First-principles data

NiYP2 (space group I-4m2), tellurium substitutional on phosphorus, 1 in 18 by GGA-PBEsol => energy of substitution 1.11 eV